First-principles data

Y2MgF8 in C2/m, monoclinic was studied in HISS, where its calculated smallest direct gap equals 10.76 eV.